DFT results

crystal  symmetry  theory  remark  formation enthalpy [eV per atom]
Ga5AlSb4As2  P3m1  WC  -  -0.1
In3AsSb2  Pmm2  AM05  doubtful: it includes the strain energy of another functional's geometry  -0.1
Rb2TeBr4I2  C2/m  optB86b-vdW  doubtful: it includes the strain energy of another functional's geometry  -1.3
AgHg2InS4  I-42m  SOGGA  -  -0.3
Ru5Ge  P2/m  r²SCAN  -  0.1
CsTlZrF6  P312  AM05  doubtful: it includes the strain energy of another functional's geometry  -3.1
Cd4SnGeO8  C2/m  optB86b-vdW  doubtful: it includes the strain energy of another functional's geometry  -1.5
ZnNi2Si2  I4/mmm  r²SCAN  -  -0.1
MgAgPdZn  F-43m  HSE06  doubtful: it includes the strain energy of another functional's geometry  -0.5
LiAlTe2  I4/mcm  SG4  -  -0.6
HgSnAs2  I-42d  HSE06  -  -0.1
HfSiGe2O8  Cmmm  LDA  -  -2.6
ReCrB2  Amm2  r²SCAN  -  -0.3
Ti2PdAl3  R-3m  WC  doubtful: it includes the strain energy of another functional's geometry  -0.5
La3Sb2Se  P-3m1  SCAN  -  -1.7
Zr3CoZn2  P4/mmm  HSE06  not the ground state; doubtful  -0.2
La2RhSe  P4/mmm  mBEEF  -  -1.4
Cs3AgTe  P6_3/m  LDA  -  -0.6
InGa2Al3P6  P3m1  r²SCAN  -  -0.6
LiSr2CuO4  P4/mmm  SevenNet-0 (machine-learned potential)  -  -2.0
SrCu2SiSe4  I-42m  r²SCAN  -  -0.8
In4Se3S2  C2/m  BEEF-vdW  -  -0.5
Ti2ZnN  Cmcm  LDA  doubtful: it includes the strain energy of another functional's geometry  -1.3
Sn3InO  Pm-3m  GAM  -  -0.2
W3Ru5  P-6m2  PET-OMAD-S (machine-learned potential)  -  0.1
NbTiSi4  Amm2  PBEsol  -  -0.6
SrSb2O4  C2/m  r²SCAN  doubtful: it includes the strain energy of another functional's geometry  -2.1
PdCd2  P-3m1  revTPSS  doubtful: it includes the strain energy of another functional's geometry  -0.2
RuAu  P4/nmm  PBEsol  -  0.2
Ce2TeH4  R-3m  mBEEF  -  -0.8
CdPd5As  P4/mmm  HSE06  -  -0.6
Fe3PtCo2  Cmmm  PBEsol  -  0.0